Compound, Space group, Functional, Bulk modulus B0 [GPa]
MoRu4Al3, P4/mmm, DFT-r2SCAN, 245
Au3 Ta1 Te4, P-43m, r2SCAN+rVV10, 32